Simulation summary

[r²SCAN] NaLiV2O6 [C2/c]: ρ = 3.03 g/cm3, energy above the convex hull of competing phases = 6 meV per atom, energy of cohesion = 5.42 eV per atom
[r2SCAN+U] CuFeO3 [R-3]: ρ = 5.70 g/cm3, energy above the convex hull of competing phases = 32 meV per atom